Computed values

r2SCAN run on MgAl2 [Cmcm] finished: cell volume per atom = 17.8 A^3/atom
vdW-DF run on ordered W0.5Mo0.5Se2 [P-6m2], +1.6% biaxial strain in the (0001) plane finished: electron effective mass m* = 0.83 m₀
optB86b-vdW run on TiWCP [P-6m2] finished: formation enthalpy = -0.68 eV per atom
SevenNet-l3i5 (machine-learned potential) run on Na4Mg2SeS3 [P1] finished: speed of sound (shear waves, polycrystal) = 2.418 km/s, θD^el = 270.6 K